formula & symmetry & system & functional & remark & result & expt. \\
\hline
CaNiF$_{6}$ & R-3 & +3% uniaxial strain along [1-100] & HSE06 hybrid DFT & - & theoretical minimum direct energy gap 4.391 eV & - \\
Cd2Zn2SeTe3 & R3m & - & Stillinger-Weber (force field) & - & elastic constant C$_{44}$ 20.43 GPa; Hill-averaged Poisson ratio 0.311; v$_{L}$ (polycrystal) 3.713 km/s; aggregate shear-wave velocity V$_{S}$ 1.944 km/s; elastic-constant Debye temperature T$_{D}$ 209.7 K & - \\
YScO3 & Imma & at 10 GPa & SevenNet-0+D3(BJ) (machine-learned potential) & - & volume per atom 12 Å³/atom & - \\
Rb$_{4}$HgSb$_{2}$ & R-3m & - & DFT (PBEsol) & - & min. optical phonon freq. at Γ (imag. as negative) 21.73 cm⁻¹ & - \\
sulfur dioxide & P2$_{1}$2$_{1}$2$_{1}$ & - & r²SCAN+D3(BJ) & - & min. optical phonon freq. at Γ (imag. as negative) 53.94 cm⁻¹ & - \\
YCoGe & P4/nmm & - & r2SCAN meta-GGA & doubtful: two programs disagree under PBEsol & cell parameter along the c axis 6.731 Å & - \\
Heusler TiNi$_{2}$In & - & - & HSE06 hybrid DFT & - & DOS near E$_{F}$ (about ±0.2 eV) 0.623 states/eV per atom; average band velocity magnitude at E$_{F}$ 3.697 10⁵ m/s & - \\
TiNbPd$_{4}$ & Pmmm & - & optB88-vdW & doubtful: it includes the strain energy of another functional's geometry & formation energy per atom -0.5 eV per atom & - \\
MnRh$_{2}$Al$_{3}$ & P4/mmm & - & HSE06 hybrid DFT & - & DOS near E$_{F}$ (about ±0.2 eV) 0.218 states/eV per atom; electron spin polarization in an energy window around E$_{F}$ -29.09 %; maximum local spin moment 3.672 μ_B & - \\
ordered In$_{0.2}$Al$_{0.8}$As$_{0.2}$Sb$_{0.8}$ & R3m & - & BEEF-vdW & - & theoretical bandgap 0.0 eV & - \\
ordered Mg$_{0.5}$Zn$_{0.5}$S$_{0.5}$Se$_{0.5}$ & P-4m2 & - & r2SCAN meta-GGA & - & min. optical phonon freq. at Γ (imag. as negative) 57.44 cm⁻¹; average ε$_{∞}$ 4.888; orientationally averaged refractive index in the long-wavelength limit 2.211; Δn (n$_{e}$ − n$_{o}$) -0.033 & - \\
Pb$_{3}$SnTe$_{4}$ & P4/mmm & - & r2SCAN meta-GGA & - & volume per atom 34 Å³/atom & - \\
nickel monoboride & Pnma & - & r2SCAN meta-GGA & - & formation energy per atom -0.2 eV per atom & NiB (orthorhombic, Cmcm): formation enthalpy -46.4 kJ/mol (298 K) \\
BaCdPt$_{2}$O$_{6}$ & Amm2 & - & r2SCAN meta-GGA & - & min. optical phonon freq. at Γ (imag. as negative) 62.49 cm⁻¹; average ε$_{∞}$ 7.804; orientationally averaged refractive index in the long-wavelength limit 2.793 & - \\
Sc$_{3}$FeO & Pm-3m & -0.5% biaxial strain in the (111) plane & r2SCAN meta-GGA & without LO-TO splitting & highest phonon wavenumber at q = 0 (without LO–TO splitting) 462 cm⁻¹ & - \\
TaS$_{2}$IBr & P-1 & - & r²SCAN+D3(BJ) & - & min. optical phonon freq. at Γ (imag. as negative) 63.57 cm⁻¹ & - \\